Calculated properties

We ran DD-r2SCAN on C on O's site next to F on O's site in HfZrO4 (Pc) (an ordered alloy, in its lowest form at each charge) (remark: not checked against measurements) and found that its lowest principal value of the elastic dipole tensor for q = -1, E_F = E_VBM (positive = expansive) is 3.1 eV, its middle eigenvalue of the elastic dipole tensor, charge state -1, E_F at the valence band maximum (positive for lattice expansion) is 12.7 eV and its largest principal elastic dipole component, q = -1, Fermi level referenced to and set at the VBM (positive sign for lattice dilation) is 15.3 eV.
We ran HSE on a Si-on-N antisite adjacent to an interstitial O atom in β-Si3N4 (energetically preferred configuration in each charge state) (remark: not checked against measurements) and found that its lowest principal value of the elastic dipole tensor for q = -3, E_F = E_VBM (positive = expansive) is -3.6 eV, its middle eigenvalue of the elastic dipole tensor, charge state -3, E_F at the valence band maximum (positive for lattice expansion) is 24.8 eV and its largest principal elastic dipole component, q = -3, Fermi level referenced to and set at the VBM (positive sign for lattice dilation) is 28.7 eV.
We ran HSE on an interstitial Ga atom in low quartz (SiO2) (at the lowest point of the migration energy curve) (remark: a rival form or path lies close; not checked against measurements) and found that its lowest principal value of the elastic dipole tensor for q = +3, E_F = E_VBM (positive = expansive) is -3.2 eV, its middle eigenvalue of the elastic dipole tensor, charge state +3, E_F at the valence band maximum (positive for lattice expansion) is -1.0 eV and its largest principal elastic dipole component, q = +3, Fermi level referenced to and set at the VBM (positive sign for lattice dilation) is 0.7 eV.
We ran HSE on a F atom occupying a C lattice site in 4H-SiC (energetically preferred configuration in each charge state) (remark: not checked against measurements) and found that its minimum principal component of the elastic dipole tensor for q = 0 (positive = expansive) is -6.3 eV, its intermediate eigenvalue of the elastic dipole tensor in charge state 0 (positive for lattice expansion) is 12.2 eV and its elastic dipole tensor, max. principal value (q = 0, > 0 for expansion) is 20.2 eV.
We ran r²SCAN on an interstitial F atom in α-quartz GeO2 (at the lowest point of the migration energy curve) (remark: a rival form or path lies close; not checked against measurements) and found that its lowest principal value of the elastic dipole tensor for q = -1, E_F = E_VBM (positive = expansive) is 0.6 eV, its middle eigenvalue of the elastic dipole tensor, charge state -1, E_F at the valence band maximum (positive for lattice expansion) is 4.3 eV and its largest principal elastic dipole component, q = -1, Fermi level referenced to and set at the VBM (positive sign for lattice dilation) is 5.4 eV.
When interstitial Co in monoclinic HfO2 (P21/c) (in its lowest form at each charge) is calculated with HSE (remark: the supercell may bias an open shell's anisotropy; not checked against measurements), the lowest principal value of the elastic dipole tensor for q = +3, E_F = E_VBM (positive = expansive) is 1.8 eV, the middle eigenvalue of the elastic dipole tensor, charge state +3, E_F at the valence band maximum (positive for lattice expansion) is 12.1 eV and the largest principal elastic dipole component, q = +3, Fermi level referenced to and set at the VBM (positive sign for lattice dilation) is 16.6 eV.
We ran DD-r2SCAN on an Al atom occupying a Sn lattice site in tetragonal rutile SnO2 (energetically preferred configuration in each charge state) (remark: the supercell may bias an open shell's anisotropy; not checked against measurements) and found that its minimum principal component of the elastic dipole tensor for q = 0 (positive = expansive) is -14.3 eV, its intermediate eigenvalue of the elastic dipole tensor in charge state 0 (positive for lattice expansion) is -12.5 eV and its elastic dipole tensor, max. principal value (q = 0, > 0 for expansion) is -2.3 eV.
We ran r²SCAN on As on Si's site next to Zn on Si's site in diamond cubic Si (Fd-3m) (in its lowest form at each charge) and found that its minimum principal component of the elastic dipole tensor for q = 0 (positive = expansive) is -2.5 eV, its intermediate eigenvalue of the elastic dipole tensor in charge state 0 (positive for lattice expansion) is 4.5 eV and its elastic dipole tensor, max. principal value (q = 0, > 0 for expansion) is 4.6 eV.
When an interstitial H atom in CdTe (energetically preferred configuration in each charge state) is calculated with DD-r2SCAN (remark: not checked against measurements), the lowest principal value of the elastic dipole tensor for q = -1, E_F = E_VBM (positive = expansive) is -1.6 eV, the middle eigenvalue of the elastic dipole tensor, charge state -1, E_F at the valence band maximum (positive for lattice expansion) is 0.1 eV and the largest principal elastic dipole component, q = -1, Fermi level referenced to and set at the VBM (positive sign for lattice dilation) is 1.2 eV.
We ran r²SCAN on a Ti atom occupying a Hf lattice site in HfSiO4 (I41/amd) (energetically preferred configuration in each charge state) (remark: the supercell may bias an open shell's anisotropy; not checked against measurements) and found that its lowest principal value of the elastic dipole tensor for q = -2, E_F = E_VBM (positive = expansive) is 6.5 eV, its middle eigenvalue of the elastic dipole tensor, charge state -2, E_F at the valence band maximum (positive for lattice expansion) is 9.0 eV and its largest principal elastic dipole component, q = -2, Fermi level referenced to and set at the VBM (positive sign for lattice dilation) is 13.1 eV.
We ran HSE on a Si atom occupying an Al lattice site adjacent to a vacancy on the Al sublattice in AlN (energetically preferred configuration in each charge state) (remark: not checked against measurements) and found that its lowest principal value of the elastic dipole tensor for q = -1, E_F = E_VBM (positive = expansive) is -5.7 eV, its middle eigenvalue of the elastic dipole tensor, charge state -1, E_F at the valence band maximum (positive for lattice expansion) is 3.7 eV and its largest principal elastic dipole component, q = -1, Fermi level referenced to and set at the VBM (positive sign for lattice dilation) is 7.8 eV.
When a Pd atom occupying a Ga lattice site in GaN (energetically preferred configuration in each charge state) is calculated with r²SCAN (remark: not checked against measurements), the minimum principal component of the elastic dipole tensor for q = 0 (positive = expansive) is 6.6 eV, the intermediate eigenvalue of the elastic dipole tensor in charge state 0 (positive for lattice expansion) is 6.6 eV and the elastic dipole tensor, max. principal value (q = 0, > 0 for expansion) is 7.0 eV.
We ran HSE on a Sn atom occupying a Si lattice site in Si2N2O (Cmc21) (energetically preferred configuration in each charge state) (remark: a doubtful state; not checked against measurements) and found that its lowest principal value of the elastic dipole tensor for q = -2, E_F = E_VBM (positive = expansive) is 8.8 eV, its middle eigenvalue of the elastic dipole tensor, charge state -2, E_F at the valence band maximum (positive for lattice expansion) is 16.5 eV and its largest principal elastic dipole component, q = -2, Fermi level referenced to and set at the VBM (positive sign for lattice dilation) is 21.9 eV.
When a vacancy on the B sublattice adjacent to a vacancy on the N sublattice in c-BN (energetically preferred configuration in each charge state) is calculated with DD-r2SCAN (remark: not checked against measurements), the minimum principal component of the elastic dipole tensor for q = 0 (positive = expansive) is -2.6 eV, the intermediate eigenvalue of the elastic dipole tensor in charge state 0 (positive for lattice expansion) is 15.7 eV and the elastic dipole tensor, max. principal value (q = 0, > 0 for expansion) is 15.7 eV.
When Mg on C's site in C (Fd-3m) (in its lowest form at each charge) is calculated with HSE, the lowest principal value of the elastic dipole tensor for q = -1, E_F = E_VBM (positive = expansive) is 26.2 eV, the middle eigenvalue of the elastic dipole tensor, charge state -1, E_F at the valence band maximum (positive for lattice expansion) is 34.6 eV and the largest principal elastic dipole component, q = -1, Fermi level referenced to and set at the VBM (positive sign for lattice dilation) is 34.6 eV.
When an In atom occupying a Ga lattice site in β-Ga2O3 (C2/m) (energetically preferred configuration in each charge state) is calculated with r²SCAN (remark: not checked against measurements), the minimum principal component of the elastic dipole tensor for q = 0 (positive = expansive) is 8.3 eV, the intermediate eigenvalue of the elastic dipole tensor in charge state 0 (positive for lattice expansion) is 9.7 eV and the elastic dipole tensor, max. principal value (q = 0, > 0 for expansion) is 11.2 eV.